Calculated properties

Nb2AsP (#44), (010) surface plane, 3.4 Å thin film
functional: DFT (PBEsol)
surface energy: 2.14 J/m2

RhAl3 (#221), (111) surface plane, 17.7 Å thin film
functional: DFT-LDA
remark: doubtful: it includes the strain energy of another functional's geometry
surface energy: 0.85 J/m2

InGaNAs (#160), (11-20) surface plane, 3.7 Å thin film
functional: PET-MAD-S 1.6 (machine-learned potential)
surface energy: 0.00 J/m2

cubic AlAs, (110) surface plane, 22.3 Å thin film
functional: RPBE
remark: doubtful: it includes the strain energy of another functional's geometry
surface energy: 0.65 J/m2